Simulation summary

the reaction OH* → H* + O* on Mo(110) precovered with 8.0 O per nm², 1.12 nm² cell; harmonic transition-state theory on r2SCAN+rVV10//rev-vdW-DF2 (remark: the same calculation in rev-vdW-DF2 missed its lab check on clean surfaces' barriers; the layer rearranges into a higher form than its reference, and a lower one may exist); log10 k_f(200 °C) in s⁻¹ 1.5; log10 k_f(300 °C) in s⁻¹ 3.5; log10 k_f(400 °C) in s⁻¹ 5.0; log10 of the reverse rate constant in s⁻¹ at 300 °C, per site at unit coverages -2.8
pristine Cu(111), Mg atom (in C5H5Mg; bonded to 5 C, and to 3 Cu of the surface) of reacted MgCp2 (split into C5H5Mg (on Cu) and C5H5 (on Cu)), 1.14 nm⁻² coverage; r2SCAN+rVV10 (remark: other products may be lower); minimum Mg–C bond length 2.33 angstrom; largest bond length d(Mg–C) 2.34 angstrom; closest Mg–Cu contact distance to the surface 2.61 angstrom; largest Mg(adsorbate)–Cu(surface) bond distance 2.69 angstrom; height above the topmost non-hydrogen atom of the adsorbate-free surface 2.2 angstrom
α-ZrSi, r²SCAN geometry, b < c < a setting; PBEsol + Boltzmann transport with a constant mean free path (remark: the same calculation in r2SCAN missed its lab check); 1/(e·abs(mean R_H)) at 295 K 0.708 ×10²² cm⁻³; Hall mobility per nm of mean free path at 295 K 2.97 cm²/Vs
SiC (P6_3mc, #186), primary knock-on carbon atom, one simulation of a 42.8 eV primary knock-on atom with 4 bonds to Si on one of the crystallographically distinct 4H sites, supercell of 192 atoms at 0 K, launched towards one bonding partner roughly 3° off their axis, 3° from the direction to a bonded atom and 68° from the c axis, along a line missing the silicon atom 1.9 Å ahead by 0.1 Å; r2SCAN molecular dynamics; displacement of the primary knock-on atom from its lattice site at 272.76 fs 0.16 angstrom
regular silicon-silicon bond near the interface of SiO2 with (001) silicon (structural model 3), 1.6 Å into the Si from interface 1, total charge +1, reaction: Si-H-Si → Si-Si + H on a nearby anion; DFT-HSE06 (remark: one path at one site in one model; not checked against measurements); forward barrier height 1.46 eV
bare Co(0001), reaction [C2H5O]* + Hf(NMe2)4 → NMe2* + [C2H5O]Hf(NMe2)3 (Hf(NMe2)4 = tetrakis(dimethylamido)hafnium) at a full inhibitor layer of ethanol (bound by EtOH → C2H5O* + ½ H2; 5.4 per nm²), 1.47 nm² cell, gas at 10 Pa; transition-state theory on rev-vdW-DF2//r2SCAN+rVV10 (remark: not checked against measurements; an unconfirmed saddle; the separated products may be too high; with estimated vibrations); log10 of the net turnover frequency in s⁻¹ at 150 °C, neglecting competing reactions -28.0; log10 of the net turnover frequency in s⁻¹ at 250 °C, neglecting competing reactions -23.7; log10 of the net turnover frequency in s⁻¹ at 350 °C, neglecting competing reactions -20.7
gaseous SiHFBr2⁺, doublet, cation of: dibromofluorosilane; ωB97X-D3(BJ); Si partial atomic charge (Hirshfeld) 0.55 e; H partial atomic charge (Hirshfeld) 0.02 e; F partial atomic charge (Hirshfeld) -0.12 e; Hirshfeld charge on each Br atom 0.28 e; Hirshfeld spin population ρ_spin(Si) 0.01; Hirshfeld spin population ρ_spin(H) 0.00
layer of (001)-oriented m-HfO2 with an amorphous SiO2 underlayer, O atom (bonded to 1 Si at 1.64 Å and 2 Hf at 2.00 to 2.35 Å; 3.4 Å from the defect's centre; at the interface) at an O vacancy (charge 0; 0.2 Å into the monoclinic HfO2 from the interface) in a stack; HSE06 ΔSCF (remark: atoms' shifts narrowly missed their lab check; one small model of the interface); O 1s XPS chemical shift from the mean line inside the monoclinic HfO2 layer of the defect-free stack 0.40 eV
initially bare Si0.5Ge0.5(100), with buckled dimers (p(2×2)), after adsorbing 8.2 Br per nm², 1.23 nm² cell; r2SCAN+rVV10 (remark: a rebuilt layer, which a real surface needn't reach; one random arrangement of the alloy); mean net atomic charge (Bader) before modification, surface Ge that gains 1 added Br neighbours -0.08 e; average Bader charge on surface Ge atoms with 1 added Br, after surface modification 0.22 e; mean length of the intact back bonds to Ge, Si before the modification (surface Ge bonded to 1 Br of the added atoms) 2.491 Å; mean length of the intact back bonds to Ge, Si after the modification (surface Ge bonded to 1 Br of the added atoms) 2.440 Å
an O vacancy with added 2 H near the interface of amorphous Al2O3 on amorphous InGaZnO4, 5.1 Å into the amorphous Al2O3 from interface 2; DFT-HSE06 (remark: one site in one model); net spin moment, q = +2 0.00 μ_B
SiH3⁻ formation via P atom loss upon electron attachment to gas-phase P(SiH3); PBE0-D3(BJ)//ωB97X-D3(BJ) (remark: not checked against measurements); thermochemical threshold at 0 K 1.38 eV
organosilicate glass (SiCOH) with one methyl group to each Si (modelled as Si22C22O33H66), one N2 molecule, at one cell's lowest site, centred 2.64 Å from the nearest atom of the undisturbed glass, closest contact N to H 2.56 Å, at rest; r2SCAN+rVV10 (remark: the glass is a bond-switching model); maximum guest harmonic frequency in the frozen-host approximation 2490 cm^-1; 2nd highest harmonic frequency of the guest (host atoms fixed) 110 cm^-1; 3rd highest harmonic eigenfrequency of the guest with the glass immobilised 100 cm^-1; harmonic wavenumber ν̃ of the 4th highest guest mode in a rigid glass matrix 100 cm^-1; harmonic wavenumber ν̃ of the 5th highest guest mode in a rigid glass matrix 90 cm^-1; harmonic wavenumber ν̃ of the 6th highest guest mode in a rigid glass matrix 60 cm^-1
diamond cubic Si (Fd-3m, #227), As–C defect pair (AsSi–CSi), C3v-symmetric defect, net charge -1; DFT-r2SCAN; mean bond length d_C–Si from the defect C to its 3 nearest Si atoms (64-atom host supercell, 1×1×1 k-mesh) 1.877 angstrom; total spin magnetic moment 0 μ_B
gas-phase elimination of atomic chlorine from WSCl⁺ yielding WS⁺; ωB97M-V//ωB97X-D3(BJ) (remark: not checked against measurements); energy of dissociation at 0 K 3.98 eV
Si_W in a-WSi2, sample mean, one value per site; DFT-r2SCAN (remark: not checked against measurements; a learned potential made the glass; the glass settled further at some sites; sites were chosen for an easy hop of the host's atom); barrier to jump into a neighbouring W vacancy 0.96 eV
a-In-Ga-O (cation ratio In:Ga = 1:1), Ga atom (bonded to 4 O; 1.85 Å from the defect) at an O vacancy (charge +2; the missing O was bonded to 1 In and 2 Ga; nearest metals Ga at 1.8 Å, In at 2.3 Å, Ga at 2.7 Å, Ga at 2.8 Å and In at 3.2 Å); DFT-r2SCAN (remark: such values missed their lab check; a learned potential made the glass; includes a lasting rearrangement of the glass); ⁷¹Ga NMR quadrupolar coupling parameter C_Q 32.6 MHz; η_Q 0.14
AlCo (Pm-3m, #221), free-standing (110) slab, 0.8 nm thick,, 4 layers of atoms, upper face decorated with ordered chlorine adatoms at an areal density of 8.9 nm⁻²; r2SCAN on rescaled PBEsol geometries (remark: this method missed its lab check on elements' work functions); WF (avg. of top and bottom faces) 4.97 eV
polar orthorhombic ZrO2 (space group 29) with cation-site Gd at 6.25% and compensating O vacancies on 1.56% of the O sublattice, Zr30Gd2O63 SQS (one configuration), (001) film strained biaxially by +1%, collective polarization reversal with role reversal of polar and spacer layers; DFT-r2SCAN (remark: the same calculation in r2SCAN+rVV10 missed its lab check; real films switch at far lower fields); intrinsic switching field from the maximum slope of the energy path, forward 5.7 MV/cm; ideal coercive field from the steepest point of the switching energy profile, backward 6.1 MV/cm
amorphous WO3 with 4.1 OH per nm² (a model of tungsten's native oxide), carrying the product of O-H* + MoO2Cl2 → O-MoO2Cl* + HCl, reaction MoO2Cl* + H2 → MoHO2* + HCl, cell footprint 1.46 nm²; rev-vdW-DF2//r2SCAN+rVV10 (remark: not checked against measurements; a lower path may exist; one patch of a glass that a learned potential made; the precursor's own reaction is doubtful); transition-state energy relative to the adsorbed state 1.34 eV; transition-state energy relative to the separated reactants 1.31 eV
reaction Mo((CH3)3CN)2(CH3NCH2)(N(CH3)2)* → Mo((CH3)3CN)2(N(CH3)2)* + CH3NCH2* on Si-terminated hexagonal MoSi2(10-11); harmonic transition-state theory on RPBE//rev-vdW-DF2 (remark: only an estimate, as no saddle converged); log10 k_f(200 °C) in s⁻¹ 6.3; log10 k_f(300 °C) in s⁻¹ 7.6; log10 k_f(400 °C) in s⁻¹ 8.5; log10 of the reverse rate constant in s⁻¹ at 300 °C, per site at unit coverages -5.3
gaseous SnBrI, name: bromoiodotin; r2SCAN-D4//ωB97X-D3(BJ) (remark: not checked against measurements); vertical ionization energy 9.04 eV; adiabatic ionization energy (AIE) 8.96 eV; adiabatic electron affinity E_ea 1.86 eV
TS2 for Ge–Si bond cleavage in Ge(SiH3)3-SiH3 (SiGe cluster model) by aqueous OH⁻, 3 further explicit waters, etchant at 1 mol/L, direct path with no adduct; at this point: H transfer; ωB97M-V/SMD//B3LYP-D4; partial charge on the central Ge from IAO population analysis 0.30 e; IAO charge on the leaving Si 0.03 e
substitutional P on Ni sites at the Σ3 (112)[1-10] STGB in CsCl-structured NiAl, boundary loaded with 2.49 solute atoms per nm²; DFT-r2SCAN; minimum P–Ni separation 2.14 angstrom; minimum P–Al separation 2.34 angstrom; Bader charge of the P solute -1.78 e; additional expansion perpendicular to the boundary plane vs. the clean boundary 0.13 angstrom
amorphous phase of In-Ga-Zn-O with 1:3:6 cation stoichiometry, In atom (with a share of the trapped electrons; neighbours O at 2.19, 2.19, 2.25, 2.25 and 2.28 Å; nearest metal Zn at 3.01 Å; 3.05 Å from the defect) at interstitial H (charge -1; as a hydroxyl; nearest metals Ga at 2.3 Å, Zn at 2.4 Å, Zn at 2.7 Å, Zn at 2.8 Å and In at 3.0 Å); LAK ΔSCF on r2SCAN geometries (remark: not checked against measurements; a learned potential made the glass; metals trap two of the electrons, and in HSE06 such forms are almost never as stable as charge +1; without the cell's charged background, about 0.2 eV higher per unit of positive charge); In 3d core-level binding energy shift relative to the In average in the defect-free film -0.40 eV
rutile cell of 16 TiO2 formula units with 2 Ti replaced with Al and 1 O atom removed, lowest arrangement found, (001) film at -2% biaxial strain, space group Fmm2; r2SCAN+rVV10 (remark: not checked against measurements; the rutile cell can't hold a distortion that may lower it); energy of the strained cell relative to the stress-free cell 26.5 meV per formula unit; mean of the two in-plane principal stresses (tension taken as positive) -7.2 GPa
one Sc atom on free-standing monolayer 1H-WS2 with one S vacancy in the upper face; RPBE on r2SCAN+rVV10 geometries (remark: not checked against measurements); permeation barrier through the sheet from the upper side, relative to the adsorption site where the atom lands 6.59 eV; permeation barrier through the sheet from the lower side, relative to the adsorption site where the atom lands 4.31 eV
w-Al0.926Y0.037B0.037N with a 180° domain wall on (10-10), zigzag inversion domain wall IDB*, one random distribution of the alloying elements, 216 sites in the model; LDA on r2SCAN+rVV10 geometries (remark: not checked against measurements); domain wall formation energy (DWE) 241 mJ/m²; average domain wall migration barrier per unit area for a one-step advance of a flat wall 507 mJ/m²
CH3CHNCH3 adsorbed on Al/Ir-terminated IrAl(110); rev-vdW-DF2; d(C_ads–Ir_surf), shortest 2.15 angstrom; d(N_ads–Al_surf), shortest 1.94 angstrom; d(N_ads–Ir_surf), shortest 2.20 angstrom; C-C bond length of the adsorbed species 1.52 angstrom; d_max(C-N) within the adsorbate 1.49 angstrom
surface decomposition of CH3NCH2* to CH3NCH* + H* on the Si termination of TaSi2(10-12); harmonic transition-state theory on RPBE//rev-vdW-DF2; log10 k_f(200 °C) in s⁻¹ 4.9; log10 k_f(300 °C) in s⁻¹ 6.4; log10 k_f(400 °C) in s⁻¹ 7.4; log10 of the reverse rate constant in s⁻¹ at 300 °C, per site at unit coverages 7.3; common logarithm of the reaction probability per molecule striking the surface from the gas at 300 °C -4.3
BN (F-43m, #216), (111) ISF, normal strain of −3% across the plane (negative = compressive), σ_⊥ held at the resulting value and its work included; DFT-r2SCAN; excess volume per unit fault area, ΔV/A 0.042 angstrom; fault-induced potential step ΔV (electron potential energy), crossing towards the cation face 0.091 eV
bare Ru(0001), reaction HfCp(NMe2)3 → Hf(C5H5)(NMe2)2* + NMe2* (HfCp(NMe2)3 = (cyclopentadienyl)tris(dimethylamido)hafnium) at a full inhibitor layer of C6H6 (bound by C6H6 → C6H6*; 2.5 per nm²), 1.57 nm² cell, gas at 10 Pa; transition-state theory on optB88-vdW//r2SCAN+rVV10 (remark: not checked against measurements; includes a rearrangement of the surface; the inhibitors move aside, over an unknown barrier; the product can fall back, so it assumes a further step that takes 1 s; with estimated vibrations); log10 of the net turnover frequency in s⁻¹ at 150 °C, neglecting competing reactions -33.8; log10 of the net turnover frequency in s⁻¹ at 250 °C, neglecting competing reactions -31.3; log10 of the net turnover frequency in s⁻¹ at 350 °C, neglecting competing reactions -29.5
amorphous Ta2O5 with 4.7×10¹⁴ OH/cm², reaction O-H* + HfCl4 → O-HfCl3* + HCl, lateral cell area 1.27 nm², under 10 Pa of gas; transition-state theory on r2SCAN+rVV10 (remark: this method missed its lab check on sticking probabilities; a lower path may exist; one patch of a glass that a learned potential made; the slab has a lower form; with estimated vibrations); Arrhenius activation energy of the surface reaction starting from the adsorbed state at 250 °C 0.71 eV; log10 of the frequency factor for reaction of the adsorbed molecule in s⁻¹ at 250 °C 13.5; log10 of the surface reaction rate constant relative to the adsorbed state, k in s⁻¹, T = 250 °C 6.7; log10 k_r (reverse reaction, k_r in s⁻¹) at 250 °C 9.0; decadic logarithm of the reaction probability per incident molecule at 250 °C 0.0